1. rhombohedral Ag2RhBa in R3m, No. 160: PET-MAD-S 1.6 (machine-learned potential) shear modulus (Hill average) 19.45 GPa, Young's modulus (Hill average) 51.12 GPa, elastic constant C11 111.3 GPa, elastic constant C12 37.91 GPa, elastic constant C13 12.90 GPa, elastic constant C33 76.91 GPa
2. rhombohedral NaNCO in R-3, No. 148, same cell size and shape as AgNCO: vdW-DF3-opt1 theoretical band gap 4.87 eV
3. VSn3Se8 in P2/m: rVV10 (remark: without LO-TO splitting) top optical phonon 227 cm-1
4. tetragonal In2CuAsSe2 in I-4m2, No. 119: PBEsol volume 25.4 Å³/atom
5. orthorhombic TlNaSeTe in I212121, No. 24: SevenNet-0 (machine-learned potential) (remark: doubtful: it relaxed to a cell whose proportions differ from the given one's by over 8%; without LO-TO splitting) top optical phonon 161 cm-1
6. tetragonal PdAu2Cr in P4/mmm, No. 123: MACE-MPA-0 (machine-learned potential) elastic constant C44 71.02 GPa, Poisson's ratio (Hill average) 0.349, longitudinal speed of sound in a polycrystal 3.849 km/s, transverse speed of sound in a polycrystal 1.855 km/s, elastic Debye temperature 242.9 K
7. TiVS2Te2 in P-6m2: rVV10 energy of formation -0.74 eV/atom
8. ScSbSe3 in P21/m, +2% uniaxial strain along [100]: LDA theoretical smallest direct gap 0.657 eV
9. Y2AlGaN4 in C2/m: RPA@r2SCAN energy of formation -1.19 eV/atom
10. rhombohedral Ga5P4Sb in R3m, No. 160, at 4.5 GPa: HSE06 volume 20.9 Å³/atom
11. orthorhombic Na2Cs2PoTe in Imma, No. 74: PET-MAD-S 1.6 (machine-learned potential) shear modulus (Hill average) 7.40 GPa, Young's modulus (Hill average) 18.98 GPa, highest zone-centre vibration of the computed cell 179.2 cm⁻¹, energy of mixing from CsNaPo and CsNaTe in the P4/nmm structure 0.274 meV/atom, Poisson's ratio (Hill average) 0.283, longitudinal speed of sound in a polycrystal 2.370 km/s
12. tetragonal Sn2W in I4/mcm, No. 140: LDA density of states within about 0.2 eV of the Fermi level 0.451 states/eV per atom